Compound & System & Method & Remark & O 1s core ionization energy (relative to the vacuum level of the surface with no adsorbate, calibrated using one experimental peak) [eV] & XPS chemical shift of O 1s from the substrate component [eV] \\
\hline
amorphous HfO2 with 6.7 OH per nm² & surface O atom (bonded to H and Hf, and to Hf of the adsorbate; accepting an H bond from O; 1.7 Å below the adsorbate-free surface's top heavy atom) beside the adsorbed product of the step O-Hf(C5H5)(NMe2)2* + H2O → O-Hf(C5H5)(NMe2)(OH)* + HNMe2 (earlier: HfCp(NMe2)3 binds at O-H and loses NMe2 as HNMe2), coverage 0.84 per nm² & HSE06 ΔSCF on r2SCAN+rVV10 geometries & its lab check passed, but had no case like this; one small patch, and a learned potential made the glass; the product may have lower forms & 535.83 & 1.48 \\